Relaxed structures from a DFT study of interstitial H in amorphous In-Mg-Zn oxide (In:Mg:Zn = 3:1:2)

They can include metastable forms and reference structures, such as a clean host or a free molecule. Learned potentials proposed many of the starting structures, and made any amorphous part.

A periodic cell (In36Mg12O90Zn24), relaxed in r2SCAN:
162
Lattice="12.6694 0 0 0 12.6694 0 0 0 12.6694" pbc="T T T"
Zn 10.292 2.896 0.041
O 5.549 1.475 0.085
In 8.048 9.37 0.115
Zn 2.425 5.407 0.315
O 4.139 11.647 0.403
O 7.983 11.588 0.415
Mg 0.707 2.572 0.544
O 8.651 1.922 0.644
O 2.493 1.734 0.731
In 6.781 5.9 0.721
In 4.589 8.053 0.702
Zn 11.964 12.261 0.814
O 11.705 1.621 0.852
In 12.077 5.629 0.886
O 11.116 7.485 0.862
Mg 6.027 12.26 0.864
In 4.281 2.878 0.971
O 1.042 4.333 1.202
Zn 12.272 9.037 1.272
Mg 2.83 10.383 1.543
O 3.294 6.557 1.624
O 5.363 4.513 1.731
Mg 9.299 7.183 1.76
O 6.331 7.716 1.757
O 8.993 9.228 1.945
O 11.55 10.8 1.984
Zn 9.543 11.181 2.031
O 1.668 11.859 2.218
O 8.094 5.433 2.306
Zn 8.241 1.235 2.408
O 1.233 9.229 2.364
O 11.146 4.1 2.531
O 6.736 -0.001 2.74
O 0.424 6.513 2.683
In 2.311 0.994 2.791
O 4.128 9.38 2.754
O 9.985 0.443 2.856
In 11.328 2.06 2.883
O 4.15 2.069 2.965
Zn 4.003 5.299 3.087
Zn 6.669 4.279 3.214
Mg 9.358 4.326 3.207
Mg 0.678 4.444 3.195
In 2.251 7.598 3.192
O 0.708 2.304 3.301
O 7.941 2.814 3.522
In 0.415 10.74 3.63
O 9.964 7.136 3.667
In 5.799 8.114 3.65
Zn 5.528 1.064 3.837
Zn 9.714 9.098 3.882
O 9.121 10.903 4.091
O 2.462 4.532 4.211
O 4.141 6.973 4.25
In 11.982 7.149 4.423
Zn 4.148 10.425 4.413
O 5.183 4.281 4.497
In 7.204 11.486 4.534
O 6.91 6.709 4.801
O 11.578 9.271 4.788
O 12.441 12.347 4.811
O 2.591 1.085 4.925
O 12.492 5.154 4.857
O 2.261 10.598 4.897
O 5.122 12.05 4.883
In 10.357 12.503 4.884
In 3.608 2.953 5.016
O 6.152 9.64 5.025
O 11.07 2.069 5.124
O 9.258 4.373 5.22
O 1.354 7.521 5.187
In 0.539 1.634 5.43
In 8.861 6.544 5.38
O 8.401 0.441 5.555
O 5.967 1.797 5.66
In 8.046 2.633 5.664
In 5.263 5.906 5.803
In 11.197 4.092 6.051
In 1.543 5.464 6.073
O 8.8 8.618 6.079
Zn 2.402 12.096 6.075
Zn 1.818 9.11 6.152
O 10.676 6.371 6.36
O 0.72 3.394 6.543
Zn 10.559 9.421 6.549
O 6.848 4.337 6.762
In 5.517 0.037 6.877
In 6.949 9.065 6.936
O 10.539 11.552 6.909
O 3.481 5.736 6.961
O 3.553 9.092 7.081
O 1.265 0.605 7.23
O 3.641 2.796 7.183
Zn 5.545 2.973 7.25
O 7.052 11.33 7.276
O 5.934 7.163 7.515
O 1.078 10.33 7.566
In 8.822 12.575 7.647
O 3.676 12.186 7.653
O 8.8 2.031 7.75
O 0.635 6.29 7.91
In 12.378 12.085 7.876
O 11.292 4.168 8.186
Mg 2.866 1.26 8.255
In 11.251 6.359 8.324
In 3.863 7.499 8.331
O 10.921 8.586 8.279
Zn 0.323 3.073 8.449
Mg 3.611 4.394 8.417
In 7.097 5.553 8.441
O 5.918 1.394 8.48
In 3.052 10.385 8.679
O 11.882 1.355 8.821
Mg 0.075 9.157 8.813
O 7.473 9.243 8.989
Zn 10.246 2.823 9.071
In 7.447 2.749 9.248
O 1.885 3.935 9.244
O 5.629 4.134 9.235
O 8.703 4.383 9.359
Zn 9.235 8.349 9.443
Zn 7.061 11.051 9.487
O 1.64 8.248 9.635
O 12.084 10.925 9.603
O 3.654 5.957 9.701
O 4.496 9.019 9.725
O 8.809 11.971 9.674
In 1.516 6.034 9.791
O 7.767 6.845 9.873
O 10.554 6.779 10.245
O 3.282 1.391 10.301
Zn 10.348 10.88 10.441
O 5.522 11.606 10.38
In 5.313 0.929 10.534
In 6.228 8.125 10.477
O 2.571 11.129 10.554
In 11.95 1.06 10.923
O 7.285 1.544 10.856
O 10.058 2.083 10.87
Mg 2.337 3.037 10.895
Mg 5.009 5.04 10.978
Zn 0.689 10.763 11.098
In 9.009 5.571 11.189
O 9.505 9.324 11.181
O 0.547 2.612 11.304
Mg 4.345 10.345 11.416
Zn 1.682 8.252 11.638
In 8.835 0.382 11.718
Zn 11.005 8.073 11.668
O 7.044 4.494 11.814
O 1.113 6.327 11.826
O 5.369 6.722 11.89
O 10.719 12.189 11.866
In 2.702 0.104 12.038
O 3.594 4.08 12.011
O 12.631 9.206 11.968
O 6.064 9.409 12.135
O 0.666 12.446 12.056
Zn 7.122 2.738 12.492
O 10.477 4.752 12.454
O 8.388 7.121 12.617
O 3.071 9.169 12.586
